Calculated properties

r²SCAN+rVV10 with HSE06 band edges predicts that the PtSe2/PtSSe vdW heterojunction has a CBM of PtSe2 relative to PtSSe of -0.207 eV.
r²SCAN+rVV10 with HSE06 band edges predicts that the MoS2/BiClTe vdW heterojunction has a CBM of MoS2 relative to BiClTe of 0.293 eV.
r²SCAN+rVV10 with HSE06 band edges gives PtO2 on In2Se3-oct a CBM of PtO2 relative to In2Se3-oct of 0.724 eV.
r²SCAN+rVV10 with HSE06 band edges gives the SnSe/SnS vdW heterojunction a CBM of SnSe relative to SnS of -0.202 eV.